DFT results

At the rev-vdW-DF2 level, incoming O atom adsorbed on Mo(110) with 7.1 F per nm² already on the surface (slab cell with a surface area of 1.12 nm²) shows a d_min(O–Mo), adsorbate O to surface Mo of 2.02 Å.